First-principles data

formula & symmetry & functional & remark & result \\
\hline
TiMoCN & P4mm & DFT-HSE06 & - & formation energy from the elements -0.7 eV/atom \\
LiTiRhSn & F$\bar{4}$3m & PET-OMAD-S (machine-learned potential) & - & isotropic aggregate V$_P$ 5.179 km s⁻¹; transverse elastic wave velocity in the polycrystal 2.682 km s⁻¹; θ$_D$ from the mean sound velocity 361.7 K \\
Co5Ni & P4/mmm & AM05 & - & magnetic moment per atom 1.4 μ_B/atom \\
manganese(II) hexafluorotitanate (MnTiF$_6$) & Fm$\bar{3}$m & DFT-r2SCAN & - & theoretical electronic band gap 1.7 eV \\
NaLaRuH$_6$ & F$\bar{4}$3m & PET-OMAD-S (machine-learned potential) & without LO-TO splitting & ω$_{max}$(Γ) 1785 1/cm \\
Hf$_5$ZrO$_6$ & P$\bar{6}$ & DFT (LDA) & - & density of states within about 0.4 eV of the Fermi energy 0.073 states/eV per atom \\
BaSr$_2$CaTe$_4$ & Cmmm & LC-ωPBE & - & theoretical E$_g$^dir 6.723 eV \\
BaCa$_2$I$_6$ & P$\bar{3}$1m & PET-MAD-S 1.6 (machine-learned potential) & - & volume 46 Å^3/atom \\